Within DFT (PBEsol), ordered Sn0.2Si0.8C (space group I-4m2) is found to have a compression modulus of 201 GPa.
Within vdW-DF, ordered Zr0.5Ti0.5S2 (space group P-4m2) is found to have a calculated direct band gap of 0.386 eV.
Within DFT (PBE), a 2D slab of SiF4 is found to have a calculated electronic band gap of 6.60 eV.
Within RPBE, SiC (space group P3m1) (remark: doubtful: it includes the strain energy of another functional's geometry) is found to have a total-energy difference E − E_P63mc of 1.07 meV per atom.
Al4Ni3Pt (space group R3) was studied in MACE-MPA-0 (machine-learned potential), where its G_VRH equals 73.98 GPa, its VRH-averaged elastic modulus E equals 193.1 GPa, its elastic tensor component C11 equals 260.3 GPa, its elastic tensor component C12 equals 114.1 GPa, its elastic tensor component C13 equals 121.0 GPa and its elastic tensor component C33 equals 252.4 GPa.
Mg5ZnSe6 (space group P4/mmm) was studied in MACE-MPA-0 (machine-learned potential), where its mean atomic volume equals 20.6 Å³ per atom.
Within DFT (PBEsol), Ir2ThSi2 (space group P4/nmm) ((001) biaxial strain, ε = +3%) is found to have a density of states within about 0.2 eV of the Fermi energy of 0.536 states/eV per atom, a strain-induced change in total energy of 26.71 meV per atom and an avg. in-plane stress (+ = tension) of 8.085 GPa.
AlInZn3O6 (space group R3m) was studied in DFT (PBE), where its E_form equals -1.82 eV/atom.
Within MS2, SiGe (space group P63/mmc) (remark: doubtful: it includes the strain energy of another functional's geometry) is found to have an E_form of 0.46 eV/atom.
Ti2VS4Se2 (space group P3m1) (-3% biaxial strain in the (0001) plane, other dimensions held) was studied in PBE+D3(BJ) (remark: doubtful), where its strain-induced change in total energy equals 15.06 meV per atom.
Ga3P2As (space group P3m1) was studied in DFT-LDA, where its hole effective mass (harmonic mean over directions) equals 0.157 m_0.
Within DFT (PBE), PbZrBa2O6 (space group Fm-3m) ((001) biaxial strain, ε = -2%) is found to have a mean atomic volume of 15.3 Å³ per atom.
GeSe (space group P6_3mc) was studied in r2SCAN+rVV10 (remark: doubtful: it includes the strain energy of another functional's geometry), where its E_form equals -0.01 eV/atom. In experiments on GeSe (Pnma), the formation enthalpy is -50.3 kJ/mol (298.15 K).
Within DFT (PBEsol), TaN (space group P6_3/mmc) ((0001) biaxial strain, ε = -4.5%) (remark: without LO-TO splitting) is found to have a maximum zone-center phonon frequency (no LO-TO splitting) of 649 1/cm.
Within DFT (PBE), ZrHfSe3Te (space group P2_1/m) is found to have a density of states within about 0.4 eV of the Fermi energy of 0.197 states/eV per atom.
Within DFT (PBE), SrCa4Ni17As8 (space group Amm2) is found to have a magnetic moment per atom of 0.00 μB/atom.